Simulation summary

Crystal; System; Method; Remark; Result
gas-phase protolysis MoCp2Cl2 + HCOOH → Mo(HCOO)CpCl2 + CpH; -; PW6B95-D3(BJ)//ωB97X-D3(BJ); the same calculation in ωB97M-V missed its lab check on activation energies; H(TS) − H(separated reactants) at 298 K on the singlet (S = 0) surface 141.3 kJ/mol
the gas-phase oxidative addition Pt(CH3)2 + HF → PtH(CH3)2F; -; CCSD(T)//ωB97X-D3(BJ); "the same calculation in ωB97M-V missed its lab check on activation energies; its basis overbinds saddles with such heavy atoms, so the barrier is probably too low"; H(TS) − H(separated reactants) at 298 K on the singlet (S = 0) surface 53.8 kJ/mol
RuCl₄ + CH₃ → RuCl₃ + CH₃Cl (abstraction, gas phase); -; r2SCAN-D4//ωB97X-D3(BJ); "the same calculation in ωB97M-V missed its lab check on activation energies; a ground state's spin is unsure"; activation enthalpy ΔH‡ at 298 K (quartet pathway, relative to isolated reactants) -55.7 kJ/mol
gas-phase OA reaction Rh(C₂H₄)₂(acac) + SiH₂Cl₂ → Rh(SiH₂Cl)(C₂H₄)₂(acac)Cl; acac: acetylacetonate; PBE0-D3(BJ)//ωB97X-D3(BJ); "the same calculation in ωB97M-V missed its lab check on activation energies; part of the path wasn't followed, so the barrier may be higher"; H(TS) − H(separated reactants) at 298 K on the singlet (S = 0) surface 62.1 kJ/mol